According to HISS, a (100) slab of Hf2Zr3C5 (C2/m, monoclinic) (9.5-Å-thick slab) has a theoretical band gap of 0.00 eV. At the r²SCAN level, a (10-11) slab of TaW2Mo2 (R-3m, rhombohedral) (11.2-Å-thick slab) shows a theoretical band gap of 0.00 eV. According to GGA-PBEsol, AgMnSe2 (P-3m1, trigonal) has a theoretical band gap of 0.00 eV. At the HSE level, a (001) slab of Fr5HF4 (I4/m, tetragonal) (9.2-Å-thick slab) shows a theoretical band gap of 3.18 eV. At the HSE level, the (100) surface of Sb2OS2 (Cmc21) (7.7 Å film) (remark: doubtful: the cells may differ in a second way, such as a distortion that only some of them made, so their differences needn't come from the stated change) shows a theoretical band gap of 2.09 eV. According to BEEF-vdW, HfTe3 (P21/m) has a theoretical band gap of 0.00 eV. According to AM05, LaInAl (P-6m2, hexagonal) has a theoretical band gap of 0.00 eV. According to r2SCAN+rVV10, the (11-20) surface of Cr2TaNbC4 (R-3m) (6.1 Å film) has a theoretical band gap of 0.00 eV.